Calculations on Al5 Rh4 Zr1 (space group P4/mmm, tetragonal) with r²SCAN yield a plasma frequency of 3.73 eV, a rms Fermi velocity of 5.27 ×10⁵ m/s, a resistivity times mean free path of 20.7 ×10⁻¹⁶ Ω m², a lowest plasma frequency of 3.40 eV, a highest plasma frequency of 3.88 eV and a resistivity times mean free path along best axis of 18.0 ×10⁻¹⁶ Ω m².
Calculations on Sc2 Sn1 Zn5 (space group Cmcm, orthorhombic) with r²SCAN yield a plasma frequency of 3.27 eV, a rms Fermi velocity of 4.53 ×10⁵ m/s, a resistivity times mean free path of 22.8 ×10⁻¹⁶ Ω m², a lowest plasma frequency of 1.93 eV, a highest plasma frequency of 4.47 eV and a resistivity times mean free path along best axis of 13.0 ×10⁻¹⁶ Ω m².